{"formula": "amorphous SiO2 surface bearing 4.1 OH per square nanometer", "case": "etch step (*O)2Si(OH)2 + H2O(g) → (*O)Si(OH)3 + *OH (H2O breaking the Si-O back bond, with a neighbouring group of the surface as the proton's relay; once the site has reacted with 1 H2O), at the Si that starts bonded to O at 1.62, O at 1.63, O at 1.63 and O at 1.64 Å, whose 1.64 Å bond breaks, 1.45 nm² cell", "xc": "RPBE//r2SCAN+rVV10", "remark": "r2SCAN+rVV10 missed its lab check on barriers; one patch of a glass that a learned potential made; one site of one small amorphous model; the surface is metastable, as it has a lower form", "activation barrier relative to the adsorbed reactants [eV]": 2.18, "saddle-point energy relative to the separated-reactant asymptote [eV]": 1.82, "reverse barrier [eV]": 2.02}
{"formula": "otherwise H-covered Si(001)-2×1", "case": "reaction CH2CH(CH3)2* → H* + CH2C(CH3)2(g) (β-hydride elimination; the group's β H atom goes to the Si atom that bore the alkyl) at the two atoms of one dimer (Si-CH2CH(CH3)2 and Si-H), 2.36 nm² cell", "xc": "RPBE//r2SCAN+rVV10", "remark": "not checked against measurements", "energy barrier [eV]": 2.90, "E(TS) − E(adsorbed products) [eV]": 2.24}